DFT results

[DFT-LDA] TaTiRu2 (P4/mmm), +3% biaxial strain parallel to (100): DOS within ~0.2 eV of E_F = 0.830 states/eV per atom, ΔE vs. the undeformed cell = 32.48 meV per atom, mean in-plane normal stress in the tension-positive convention = 11.85 GPa